crystal, symmetry, system, functional, ΔE_sub [eV]
NiPt, C2/m, "Co substituting for Ni (next to 4 Ni and 8 Pt), 1 in 16", DFT-r2SCAN, -0.10